Simulation summary

1. Ag-Au-Cu-Zn compound AgAuCuZn (Pmmm): PBEsol density 12.30 g/cm^3, ⟨d<sub>NN</sub>⟩ 2.699 Å, lattice parameter a 3.591 Å, lattice constant b 4.030 Å, unit-cell parameter c 4.047 Å, average distance from the Ag site to its 12 nearest neighbors 2.753 Å
2. Nb<sub>3</sub>ZrC<sub>2</sub>N<sub>2</sub> (P3m1): r²SCAN density 7.562 g/cm^3, ⟨d<sub>NN</sub>⟩ 2.242 Å, lattice parameter a 3.049 Å, unit-cell parameter c 11.51 Å, average distance from the Zr site to its 6 nearest neighbors 2.326 Å
3. InAl5N4Sb2 (R3): r²SCAN density 4.290 g/cm^3, ⟨d<sub>NN</sub>⟩ 2.015 Å, lattice parameter a 6.173 Å, unit-cell parameter c 19.33 Å, average distance from the Sb site to its 4 nearest neighbors 2.625 Å
4. TiSHI (R3m): HSE06+D3 density 5.052 g/cm^3, ⟨d<sub>NN</sub>⟩ 2.290 Å, lattice parameter a 3.426 Å, unit-cell parameter c 20.16 Å, average distance from the S site to its 6 nearest neighbors 2.496 Å
5. Pb<sub>4</sub>MgS<sub>5</sub> (lead magnesium sulfide) (R-3m): HSE06 density 6.806 g/cm^3, ⟨d<sub>NN</sub>⟩ 2.888 Å, lattice parameter a 4.101 Å, unit-cell parameter c 50.93 Å, average distance from the Mg site to its 6 nearest neighbors 2.729 Å
6. ordered Cd<sub>0.5</sub>Hg<sub>0.5</sub>Te (R3m): r²SCAN density 6.668 g/cm^3, ⟨d<sub>NN</sub>⟩ 2.841 Å, lattice parameter a 4.645 Å, unit-cell parameter c 45.44 Å, average distance from the Hg site to its 4 nearest neighbors 2.845 Å
7. Zn3HgW2O8 (P1): r²SCAN density 7.580 g/cm^3, ⟨d<sub>NN</sub>⟩ 1.900 Å, lattice parameter a 4.796 Å, lattice constant b 6.724 Å, unit-cell parameter c 6.986 Å, average distance between Zn and its 4 nearest neighbours 2.160 Å
8. TaW (P21/m): r²SCAN density 18.02 g/cm^3, ⟨d<sub>NN</sub>⟩ 2.764 Å, lattice parameter a 2.825 Å, lattice constant b 4.546 Å, unit-cell parameter c 5.327 Å, conventional unit-cell parameter β 100.7 °
9. Ru-Zn-Ga-Al compound RuZnGaAl (F-43m): r²SCAN density 7.873 g/cm^3, ⟨d<sub>NN</sub>⟩ 2.622 Å, lattice parameter a 6.055 Å, average distance from the Zn site to its 8 nearest neighbors 2.622 Å
10. Cd<sub>2</sub>Ca<sub>2</sub>AsS<sub>2</sub>Cl (Imm2): r²SCAN density 4.128 g/cm^3, ⟨d<sub>NN</sub>⟩ 2.657 Å, lattice parameter a 5.301 Å, lattice constant b 5.846 Å, unit-cell parameter c 12.45 Å, average distance from the Cd site to its 6 nearest neighbors 2.979 Å
11. La-Ca-Cu-Ga compound LaCaCu<sub>2</sub>Ga<sub>2</sub> (P-3m1): r²SCAN density 5.726 g/cm^3, ⟨d<sub>NN</sub>⟩ 2.720 Å, lattice parameter a 4.307 Å, unit-cell parameter c 8.044 Å, average distance from the La site to its 12 nearest neighbors 3.242 Å
12. Sr2CdMoO6 (I4/m): HSE06 density 5.895 g/cm^3, ⟨d<sub>NN</sub>⟩ 2.069 Å, lattice parameter a 5.710 Å, unit-cell parameter c 8.286 Å, average distance from the Cd site to its 6 nearest neighbors 2.256 Å
13. CdZnGe2Sb4 (I-4): r²SCAN density 5.604 g/cm^3, ⟨d<sub>NN</sub>⟩ 2.674 Å, lattice parameter a 6.252 Å, unit-cell parameter c 12.28 Å, average distance from the Ge site to its 4 nearest neighbors 2.664 Å
14. FeNbF<sub>6</sub> (iron niobium fluoride) (Fm-3m), under biaxial strain of +1% in the (001) plane: PBEsol density 3.370 g/cm^3, ⟨d<sub>NN</sub>⟩ 1.975 Å, shortest center-to-vertex distance in the Fe coordination polyhedron 2.013 Å, longest Fe–X distance (X = first-shell neighbor) 2.062 Å, ε<sub>⊥</sub> (normal to the (001) plane) -0.378 %
15. CsRbAuSb (cesium rubidium gold antimonide) (P2<sub>1</sub>/m): r²SCAN density 5.530 g/cm^3, ⟨d<sub>NN</sub>⟩ 3.164 Å, lattice parameter a 6.486 Å, lattice constant b 7.163 Å, unit-cell parameter c 7.445 Å, conventional unit-cell parameter β 111.1 °
16. LiGa2Ge (P4/mmm): PBEsol density 5.551 g/cm^3, ⟨d<sub>NN</sub>⟩ 2.828 Å, lattice parameter a 3.999 Å, unit-cell parameter c 4.098 Å, average distance from the Li site to its 12 nearest neighbors 2.851 Å